Simulation summary

(101)-oriented scheelite-type yttrium orthovanadate surface (I41/a), 4.6-Å-thick slab by hybrid DFT (HSE06) -> surface energy 0.61 J m-2
(11-20)-oriented In5NP3As surface (R3m), 4.1-Å-thick slab by TM (remark: doubtful: it includes the strain energy of another functional's geometry) -> surface energy 0.49 J m-2
(110)-oriented Ag4Zn5Al surface (P4/mmm), 7.9-Å-thick slab by HISS (remark: doubtful: it includes the strain energy of another functional's geometry) -> surface energy 0.98 J m-2
(10-10)-oriented Pd2NiSb6 surface (P-31m), 17.2-Å-thick slab by MACE-MPA-0 (machine-learned potential) -> surface energy 0.57 J m-2
(100)-oriented MnP-type nickel germanide surface, 10.6-Å-thick slab by PET-OMat-S (machine-learned potential) -> surface energy 1.63 J m-2
(11-20)-oriented CoAg3Al3 surface (R3m), 4.3-Å-thick slab by DFT-PBEsol -> surface energy 1.27 J m-2
(100)-oriented Ba2TaAs3 surface (Cmcm), 19.2-Å-thick slab by HISS (remark: doubtful: it includes the strain energy of another functional's geometry) -> surface energy 0.59 J m-2
(110)-oriented Ba2Pt3 surface (Cmce), 9.7-Å-thick slab by DFT (r2SCAN) -> surface energy 0.91 J m-2
(100)-oriented Cd4SnSe5 surface (I4/mmm), 4.0-Å-thick slab by DFT-PBEsol -> surface energy 0.34 J m-2
KTl2Br3 (Immm), (010) surface, 13.1 Å film by DFT-PBEsol -> surface energy 0.10 J m-2
Pt4B (R-3m), (0001) surface, 5.3 Å film by vdW-DF3-opt2 (remark: doubtful: it includes the strain energy of another functional's geometry) -> surface energy 1.52 J m-2
(311)-oriented L12 TiPt3 surface, 5.9-Å-thick slab by r²SCAN+SOC (remark: doubtful: it includes the strain energy of another functional's geometry) -> surface energy 2.34 J m-2